Calculated properties

| compound | system | method | remark | IR intensity per cell from the dynamic dipole normal to the surface [km/mol] |
|---|---|---|---|---|
| hydroxylated (101) face of α-cristobalite SiO2 with 4.9 OH nm⁻² present as single silanols | band of the Si-O stretch of OH bonded to Hf and Si (mixed with the motion of the slab's own bonds; one mode per cell) at the reacting site after the step B-O-H* + Hf(NMe2)4 → B-O-Hf(NMe2)3* + HNMe2 (earlier: BCl3 binds at O-H and loses Cl as HCl, then H2O replaces the grafted group's Cl with OH, releasing HCl (twice)), supercell cross-section 1.6 nm² | rev-vdW-DF2 | not checked against measurements; the product may have lower forms | 140 |